Simulation summary

nickeline (NiAs) in P63/mmc (-1% biaxial strain in the (11-20) plane) was studied in PBE, where its density of states within about 0.2 eV of the Fermi level equals 0.590 states/eV per atom, its mean Fermi velocity equals 5.624 10⁵ m/s, its energy relative to the unstrained cell equals 1.743 meV/atom and its mean in-plane stress, positive in tension equals -1.889 GPa.